First-principles data

1. PdPtNi2Ge2 (space group P21/m): MACE-MPA-0 (machine-learned potential) volume 14.0 Å³ per atom
2. SnPt3S8 (space group P2/m), two-dimensional (2D) nanosheet, 2-layer: HSE06+D3 mean distance to the nearest neighbour 2.384 Å, height between the outermost atoms 8.425 Å, mean spacing of the layers 5.588 Å
3. ZrP2O6F2, two-dimensional (2D) nanosheet: WC theoretical widest gap near the Fermi level 4.251 eV, theoretical gap between filled and empty levels 4.251 eV
4. Be2BO3F (space group R-3c), H-for-O substitution (H_O), 1-in-18 replacement: DFT-r2SCAN theoretical widest gap near the Fermi level 3.232 eV, theoretical gap between filled and empty levels 1.798 eV
5. Tl2PdHgCl6 (space group C2/m): DFT-PBEsol formation energy -0.76 eV per atom
6. PbCdSn2SeS3 (space group Cm): DFT (LDA) electron effective mass 0.22 electron masses
7. Ta2CrWN2 (space group P4mm): PBEsol+DMFT largest lasting moment of a d shell in the paramagnet 0.074 μB, largest instantaneous moment of a d shell 1.773 μB, mass enhancement of the quasiparticles 1.076
8. VMo4GeSi2 (space group C2/c), Al-for-Ge substitution (Al_Ge), 1-in-4 replacement: BEEF-vdW (remark: doubtful: it includes the strain energy of another functional's geometry) substitution energy -0.46 eV
9. Ga6NP3As2 (space group Pm), neutral Ga-on-P antisite (site 3 of 3), 24-atom cell, from the pure elements: PET-OMAD-S (machine-learned potential) formation energy 2.13 eV
10. Ti2Rh3Cu, (10-10) film, about 7 Å thick ({211} on the underlying cubic axes): DFT-HSE06 density of states within about 0.2 eV of the Fermi level 0.559 states/eV per atom
11. stannite-type Cu2HgGeS4 (100) surface, 5.5-Å-thick slab: DFT-PBEsol electron affinity 4.74 eV
12. Ge3Sb2Se2Te4 (space group Cm), neutral Se on the Ge site (Se_Ge) (site 2 of 3), 33 atoms per supercell: r2SCAN+rVV10 mean outward shift of the defect site's first shell of neighbours 0.244 Å, largest shift of a host atom 0.260 Å